DFT results

LDA run on Cs2HfBrCl4I (I4mm) (remark: doubtful: it includes the strain energy of another functional's geometry) finished: energy of mixing from Cs2HfBr5I and Cs2HfCl5I in the I4mm structure = -1.709 meV/atom